Computed values

MACE-MPA-0 (machine-learned potential) gives Sc4Au3Tl (space group R-3m) (at 3 GPa) a min. optical phonon freq. at Γ (imag. as negative) of 24.70 cm⁻¹.
PBEsol predicts that the barium strontium magnesium arsenide BaSrMgAs2 (space group Cmc2_1) (at 1 GPa) has a min. optical phonon freq. at Γ (imag. as negative) of 65.06 cm⁻¹.
optB88-vdW gives the Ti-Co-Cu-Sn compound TiCoCuSn (space group F-43m) a min. optical phonon freq. at Γ (imag. as negative) of 135.1 cm⁻¹.
rVV10 gives ZrHf2S2Se4 (space group C2/m) a min. optical phonon freq. at Γ (imag. as negative) of 52.70 cm⁻¹.
PBE0 gives Zn3Cd2S4Se (space group I-4m2) a min. optical phonon freq. at Γ (imag. as negative) of 38.67 cm⁻¹.
HSE06 predicts that the potassium oxide KO3 (space group P2_1) (remark: doubtful: differences from other cells or methods may come from unequal k-meshes, smearings or other settings) has a min. optical phonon freq. at Γ (imag. as negative) of -488.7 cm⁻¹.
rVV10 gives Te4AsP3Se2 (space group Cm) a min. optical phonon freq. at Γ (imag. as negative) of 22.16 cm⁻¹.
PBEsol predicts that Sc2InN3 (space group Immm) (+1.6% biaxial strain in the (010) plane) has a min. optical phonon freq. at Γ (imag. as negative) of 122.1 cm⁻¹, a lattice thermal conductivity (κ_xx + κ_yy + κ_zz)/3 at 300 K of 10.98 W/(m K) and an average κ_L at 300 K (isotopically pure) of 10.99 W/(m K).
PBEsol predicts that KLiZrF6 (space group P312) has a min. optical phonon freq. at Γ (imag. as negative) of 84.83 cm⁻¹, an average high-frequency dielectric constant of 2.022, an orientationally averaged refractive index in the long-wavelength limit of 1.422 and a refractive index difference n_e − n_o of -0.033.
HSE06 predicts that the Pd-Cu-Zn-Al compound PdCuZnAl (space group F-43m) has a min. optical phonon freq. at Γ (imag. as negative) of 125.6 cm⁻¹.
PET-OMat-S (machine-learned potential) predicts that the Be-Os-Sn compound BeOsSn (space group I4mm) has a min. optical phonon freq. at Γ (imag. as negative) of 106.2 cm⁻¹.
PBEsol predicts that Ga2NP (space group Pmm2) has a min. optical phonon freq. at Γ (imag. as negative) of 77.58 cm⁻¹.
MACE-MPA-0 (machine-learned potential) predicts that the lanthanum lead titanium oxide La2PbTiO6 (space group R-3) has a min. optical phonon freq. at Γ (imag. as negative) of 47.25 cm⁻¹.
HSE06 predicts that La2AsTe (space group R-3m) (+0.5% biaxial strain in the (11-20) plane) has a min. optical phonon freq. at Γ (imag. as negative) of 96.77 cm⁻¹.
PBEsol gives the tantalum silicide TaSi2 (space group Fddd) (+2.25% shear strain between [100] and [001]) a min. optical phonon freq. at Γ (imag. as negative) of 144.1 cm⁻¹.
PET-MAD-S 1.6 (machine-learned potential) predicts that the scandium titanium nitride ScTiN2 (space group R-3m) has a min. optical phonon freq. at Γ (imag. as negative) of 228.9 cm⁻¹.